Simulation summary

Q: What does transition-state theory on HSE06-D3(BJ)//r2SCAN+rVV10 give for the reaction OH* + aniline → NHPh* + H2O on alpha-cristobalite SiO2(101) with 4.9 surface hydroxyls per nm² present as single silanols (1.63 nm² slab cell, gas phase at 10 Pa) (remark: r2SCAN+rVV10 missed its lab check on sticking probabilities)?
A: The Arrhenius activation energy of the reaction from the adsorbed state (250 °C) is 1.64 eV, the log10 of the rate constant of the reaction from the adsorbed state in s⁻¹ (250 °C) is -4.0, the log10 of the reverse rate constant in s⁻¹ (250 °C) is 3.9 and the log10 of the reaction probability per collision (250 °C) is -13.7.

Q: What does transition-state theory on optB88-vdW//r2SCAN+rVV10 give for the reaction Ru(EtCp)2 → Ru(EtCp)* + EtCp* (Ru(EtCp)2 = bis(ethylcyclopentadienyl)ruthenium) at a full inhibitor layer of acetic acid (bound by AcOH → C2H3O2* + ½ H2; 6.8 per nm²), less one molecule per cell, on clean Co(0001) (1.47 nm² slab cell, gas phase at 10 Pa) (remark: not checked against measurements; from a constrained structure, not a true saddle; the final products' energy is unknown; the inhibitors move aside, over an unknown barrier; with estimated vibrations)?
A: The log10 of the net rate per site in s⁻¹, ignoring competing reactions (150 °C) is -43.3, the log10 of the net rate per site in s⁻¹, ignoring competing reactions (250 °C) is -35.2 and the log10 of the net rate per site in s⁻¹, ignoring competing reactions (350 °C) is -29.8.

Q: What does r2SCAN+rVV10 give for an inhibitor layer of acetylacetone (enol) (bound by Hacac + OH* → C5H7O2* + H2O) on amorphous Al2O3 surface with an OH density of 7.2 nm⁻² (surface cell area 1.11 nm², 0.9 molecules nm⁻²) (remark: one patch of a glass that a learned potential made; the slab has a lower form)?
A: The highest occupied level of the slab (relative to vacuum) is -5.72 eV and the lowest unoccupied level of the slab (relative to vacuum) is -1.92 eV.

Task: estimate the ωB97X-V result for the addition reaction MoOCl3 + BH3 → MoH(BH2O)Cl3 in the gas phase.
Answer: B-H distance (broken bond, in the product) 2.90 Å, B-H Mayer bond order (broken bond, in the product) 0.00, Mo-H distance (new bond in the product) 1.64 Å, Mo-H Mayer bond order (new bond in the product) 0.92, B-O distance (new bond in the product) 1.33 Å and B-O Mayer bond order (new bond in the product) 1.35

Task: estimate the ωB97M-V//r2SCAN+rVV10 result for the reaction [C6H5S]* + Hf(NMe2)4 → NMe2* + [C6H5S]Hf(NMe2)3 (Hf(NMe2)4 = tetrakis(dimethylamido)hafnium) at a full inhibitor layer of benzenethiol (bound by PhSH + OH* → C6H5S* + H2O; 4.2 per nm²), less one molecule per cell, on amorphous HfO2 surface with an OH density of 6.7 nm⁻² (surface cell area 1.19 nm²) (remark: not checked against measurements; one patch of a glass that a learned potential made; the separated products may be too high).
Answer: reaction energy (from the separated reactants to the separated products) -0.03 eV

Task: estimate the ωB97M-V//ωB97X-D3(BJ) result for gaseous SnO2 (name: tin dioxide).
Answer: O 2p share of the extra electron's orbital in the relaxed anion 65 %, Sn 5s share of the extra electron's orbital in the relaxed anion 19 %, Sn 5p share of the extra electron's orbital in the relaxed anion 10 %, share of the extra electron's orbital in the relaxed anion that lies outside the free atoms' occupied shells 5 % and root-mean-square radius of the extra electron's orbital in the relaxed anion 1.9 Å

Q: What does r2SCAN + T-matrix and Boltzmann transport give for substitutional Pd on the In site in bixbyite In2O3 (In site with S6 symmetry, charge state +1, free-carrier scattering neglected, defect concentration 1 × 10²⁰ cm⁻³) (remark: this method missed its lab check on dopants that give free carriers; the defect's scattering is probably a little low)?
A: The lattice thermal conductivity at 300 K (with only the defect's force-constant change) is 12.8 W/(m K).

Q: What does HSE06 give for N on the Al site in wurtzite AlN (global-minimum configuration found for each charge state) (remark: not checked against measurements)?
A: The lowest principal value of the elastic dipole (positive if it expands the crystal) (charge 0) is -13.8 eV, the middle principal value of the elastic dipole (positive if it expands the crystal) (charge 0) is -13.7 eV and the highest principal value of the elastic dipole (positive if it expands the crystal) (charge 0) is 4.0 eV.

Task: estimate the PBE0-D3(BJ)//ωB97X-D3(BJ) result for the gas-phase dissociative electron attachment e⁻ + GeH3Ph → GeH3 + Ph⁻ (remark: not checked against measurements).
Answer: thermochemical threshold energy at 0 K 2.70 eV

Task: estimate the HSE06 result for La on Ti's site in a stack of monoclinic HfO2(010) between TiN(001) electrodes with 3.7 more O per nm² (in the electrode's outer plane at interface 1, at a site bonded to 5 N + 1 O, 9.4×10¹³ per cm²) (remark: one site in one model; a hybrid's energy for a metal is a doubtful reference; not checked against measurements).
Answer: formation energy at the electrode's Fermi level (against double hcp La and hcp Ti) 1.65 eV

Q: What does r2SCAN give for substitutional vanadium on the Cu site in theta-CuAl2 (I4/mcm, #140) (remark: not checked against measurements)?
A: The lowest principal value of the elastic dipole (positive if it expands the crystal) is 3.5 eV, the middle principal value of the elastic dipole (positive if it expands the crystal) is 5.4 eV and the highest principal value of the elastic dipole (positive if it expands the crystal) is 5.4 eV.

Q: What does rev-vdW-DF2 give for the reaction PhEt* + O* → cyclo[C(CHCH3)CHCHCHCHCH]* + OH* on Ru(0001) (PhEt: ethylbenzene) (remark: not checked against measurements)?
A: The reaction energy (each species adsorbed separately) is 0.12 eV.